crystal	system	functional	remark	solute segregation energy to the lowest-energy site from a substitutional site in bulk Ir (negative if bound) [eV]
Cl at the Σ11 (113)[1-10] symmetric tilt grain boundary in fcc Ir	one solute atom per 0.86 nm²	r²SCAN	this method missed its lab check	-1.23